DFT results

compound, system, functional, remark, quadrupole coupling C_Q of ¹⁷O [MHz]
amorphous ternary oxide containing indium and zinc in a mole ratio of 5 to 1, "O atom (bonded to 2 In and 2 Zn at 1.93 to 2.26 Å), defect-free, melt-quenched sample 7", HSE06 on r2SCAN geometries, such values missed their lab check; a learned potential made the glass, -1.69
amorphous InGaZnO_x (In/Ga/Zn molar ratio 2/1/2), "O atom (bonded to 2 In, 1 Ga and 1 Zn; 3.84 Å from the defect) at an O vacancy holding one H (charge -1; as H on metal; the missing O was bonded to 1 In, 1 Ga and 1 Zn; nearest metals Ga at 1.8 Å, Zn at 1.9 Å, Zn at 2.5 Å, In at 2.7 Å and Ga at 3.6 Å)", HSE06 on r2SCAN geometries, "such values missed their lab check; a learned potential made the glass; it may ionize in a larger cell; metals trap two of the electrons, and in HSE06 such forms are almost never as stable as charge +1", -3.15
amorphous ternary oxide containing gallium and zinc in a mole ratio of 2 to 1, "O atom (bonded to 3 Ga; 2.63 Å from the defect) at an O vacancy holding two H (charge +2; as one H on metal and a hydroxyl; the missing O was bonded to 2 Ga and 1 Zn; nearest metals Zn at 1.7 Å, Ga at 1.8 Å, Ga at 3.1 Å, Ga at 3.3 Å and Ga at 3.3 Å)", LAK on r2SCAN geometries, such values missed their lab check; a learned potential made the glass; includes a lasting rearrangement of the glass, 4.22
amorphous Ga-Zn oxide (Ga:Zn = 5:1), "O atom (bonded to 2 Ga and 1 Zn; 2.55 Å from the defect) at an O vacancy holding one H (charge +1; as H on metal; the missing O was bonded to 3 Ga and 1 Zn; nearest metals Ga at 1.7 Å, Ga at 2.1 Å, Ga at 2.3 Å, Zn at 2.8 Å and Ga at 3.5 Å)", LAK on r2SCAN geometries, such values missed their lab check; a learned potential made the glass, 4.54